According to HSE06, N on O's site next to N on O's site in wurtzite ZnO (space group P63mc) (charge +1, spin 1/2, about C1 symmetry, nucleus: Zn with 3 O at 1.95 to 2.00 Å and 1 Zn at 2.57 Å, 5.25 Å from the atom with the most spin) (remark: this charge is never the stable one) has a quadrupole coupling eQVzz/h of ⁶⁷Zn of 12.5 MHz, a field-gradient asymmetry η of 0.62, a net spin on the atom (in its Voronoi cell) of 0.021 electrons, a net s spin on the atom (in its PAW sphere) of 0.007 electrons and a net p spin on the atom (in its PAW sphere) of 0.005 electrons.
According to DD-PBE0 on HSE06 geometries, a Ga vacancy neighboring In-site Hf (V_Ga–Hf_In) in InGaZnO₄ (IGZO) (space group #10) (Ga and Zn ordered in rows, charge -1, spin 1/2, on the In site with 6 O at a mean 2.19 Å, about C1 symmetry, nucleus: Zn with 4 O at 1.95 to 2.00 Å, 1.96 Å from the atom with the most spin, the higher in isotropic coupling's size of 2 such) (remark: the sign means little, as η is near 1) has a quadrupole coupling eQVzz/h of ⁶⁷Zn of 10.1 MHz.